Formula  Symmetry  Theory  CIELAB lightness L*  CIELAB red-green coordinate a*  b* coordinate in CIELAB colour space  C*
Ca3Zn2Sb4  C2/m  r2SCAN+rVV10  70  5  -5  7
Hf6ON  P-31c  DFT (r2SCAN)  75  -1  -1  2